Calculated properties

compound	case	functional	remark	indium-115 quadrupole coupling constant eQV_zz/h [MHz]	spin-up minus spin-down electron count in the atom's Voronoi cell [electrons]
bixbyite diindium trioxide	Au_In center, charge +1, spin 1/2, on the In site with 6 O at a mean 2.18 Å, about Ci symmetry, nucleus: In with 6 O at 2.11 to 2.23 Å, 3.84 Å from the atom with the most spin, mean of 2 alike	r2SCAN on HSE06 geometries	this charge is never the stable one	-132	0.001